Computed values

Within vdW-DF-C09, the (11-20) face of ordered Sn<sub>0.5</sub>Ge<sub>0.5</sub>Se<sub>0.5</sub>Te<sub>0.5</sub> (R3m) (19.1 Å film) is found to have an ionisation energy of 4.69 eV.
Within DFT (PBE), the (10-10) face of wurtzite AlN (P6<sub>3</sub>mc) (8.1 Å film) is found to have an ionisation energy of 5.62 eV. Measurements on AlN (P63mc) find an ionisation energy of 9.5 eV (air-exposed epitaxial film, unchanged after sputter and anneal, synchrotron ARUPS).
A (10-10) surface slab of GeTe (about 7 Å thick, with S for the outermost Te) was studied in r²SCAN+SOC, where its ionisation energy equals 5.01 eV.
A nanosheet of AuI (P4<sub>2</sub>/ncm) (3 layers) was studied in HSEsol, where its ionisation energy equals 5.52 eV.
Within DFT-LDA, the (010) face of orthorhombic BaCl<sub>2</sub> (Pnma) (9.4 Å film) is found to have an ionisation energy of 6.88 eV.
A nanosheet of ordered Bi<sub>2</sub>S<sub>0.5</sub>Se<sub>1.5</sub>Te (C2/m) (1 layer) was studied in PBE0@PBE, where its ionisation energy equals 6.18 eV.
Within LAK, a nanosheet of WSeS (P-3m1) (1 layer) (remark: doubtful) is found to have an ionisation energy of 5.18 eV.
Within DFT (PBEsol), a neutral Sb-on-Bi antisite (site 3 of 3) in a sheet of Bi3SbTe6 (20-atom cell) (remark: doubtful) is found to have an ionisation energy of 5.28 eV.